| crystal | space group | system | theory | remark | trap level Et − Ev (+1/0) [eV] | trap depth Ec − Et (+1/0) [eV] | trap level Et − Ev (0/−1) [eV] | trap depth Ec − Et (0/−1) [eV] | trap level Et − Ev (−1/−2) [eV] | trap depth Ec − Et (−1/−2) [eV] |
|---|---|---|---|---|---|---|---|---|---|---|
| InAl3As4 | P-43m | Pd on Al's site, an ordered alloy | hybrid DFT (HSE06) | less sure for a partly filled d or f shell | 0.42 | 1.73 | 0.83 | 1.32 | 1.52 | 0.63 |